underdense amorphous InGaZnO4 of density 4.75 g/cm³, O atom (neighbours Ga at 1.85 Å (which has 4 O), Ga at 1.89 Å (4 O), Zn at 1.91 Å (3 O)), defect-free, melt-quenched sample 2, broadened by 1 eV, energy scale aligned to the experimental peak of ZnO; r2SCAN with half a core hole (remark: such values missed their lab check; a learned potential made the glass); O K-edge XANES onset energy at σ = 0.25 Mb 533.12 eV; E_centroid (O K-edge XAS, 528–548 eV) 538.85 eV; position of the 1st of 2 absorption peaks at the O K edge 535.2 eV; energy position of oxygen K-edge XANES peak 2 of 2 537.6 eV